According to DFT (r2SCAN), an O atom (bonded to 2 In; to 3 In without the defect; 2.92 Å from the defect) at an O vacancy (charge 0; the missing O was bonded to 1 In, 1 Ga and 1 Zn; nearest metals Ga at 1.5 Å, Zn at 1.8 Å, In at 1.8 Å, In at 3.4 Å and Zn at 3.4 Å) in amorphous phase of InGaZnO4 (3 K/ps quench) (remark: not checked against measurements; a learned potential made the glass; with the core hole its sign may differ) has an initial-state contribution to the O 1s binding energy shift from the average over O atoms in the defect-free film of -0.86 eV and an initial-state contribution to the O 1s binding energy shift, referenced to the same atom with no defect present of -0.15 eV.